{"formula": "Hf2TaNbGe2", "sg": "Immm", "xc": "PBEsol", "formation energy [eV per atom]": -0.7}
{"formula": "Mo-Ir-Pt-Al compound Mo3IrPtAl3", "sg": "P3, no. 143", "xc": "r2SCAN+SOC", "remark": "doubtful: it includes the strain energy of another functional's geometry", "formation energy [eV per atom]": -0.3}
{"formula": "calcium palladium germanide (Ca2Pd2Ge)", "sg": "C2/c, no. 15", "xc": "rMS-RPBEl", "remark": "doubtful: it includes the strain energy of another functional's geometry", "formation energy [eV per atom]": -0.7}
{"formula": "Y-Zr-Ru compound YZr4Ru5", "sg": "P4/mmm, no. 123", "xc": "r2SCAN+SOC", "remark": "doubtful: it includes the strain energy of another functional's geometry", "formation energy [eV per atom]": -0.7}
{"formula": "Ba2La6Te3S5", "sg": "Imm2, no. 44", "xc": "r2SCAN", "remark": "doubtful: it includes the strain energy of another functional's geometry", "formation energy [eV per atom]": -2.1}
{"formula": "Ba2VSe4", "sg": "P21/m", "xc": "PBEsol", "formation energy [eV per atom]": -1.5}
{"formula": "Cu4ZnCdGe2S2Se6", "sg": "Cm, no. 8", "xc": "r2SCAN", "formation energy [eV per atom]": -0.5}
{"formula": "La-Mn-Sn compound La3Mn4Sn4", "sg": "Immm, no. 71", "xc": "r2SCAN", "remark": "not the ground state", "formation energy [eV per atom]": -0.5}
{"formula": "Sc6ZnSe5", "sg": "C2/m", "xc": "PBEsol", "formation energy [eV per atom]": -1.5}
{"formula": "lithium platinum oxide (Li4PtO4)", "sg": "I4/m, no. 87", "xc": "LDA", "remark": "doubtful: it includes the strain energy of another functional's geometry", "formation energy [eV per atom]": -1.7}
{"formula": "Fe-Co-Ru-Ga compound FeCoRu2Ga4", "sg": "I4mm, no. 107", "xc": "r2SCAN", "remark": "doubtful", "formation energy [eV per atom]": -0.2}
{"formula": "MgCd2S2Te", "sg": "P3m1, no. 156", "xc": "HSE06", "formation energy [eV per atom]": -0.9}